DFT results

| compound | system | functional | remark | energy change on moving the solute from a substitutional site in bulk Mo to the segregation site [eV] |
|---|---|---|---|---|
| In at the Σ13 (431)[-111] symmetric tilt grain boundary in bcc Mo | substituting for Mo 1.7 Å from the boundary plane, one solute atom per 1.01 nm² | r²SCAN | this method missed its lab check | -0.14 |
| Zn at the Mo(110)/TiN(111) coincidence interface with Ti-terminated TiN | substituting on the most compressed Mo site, one solute atom per 0.98 nm², matched at 14:13 surface cells, rotated by 0.8°, TiN strained by 0.2% and -2.7% | r²SCAN | not checked against measurements; an idealized interface, with no sites tried inside the TiN | 0.22 |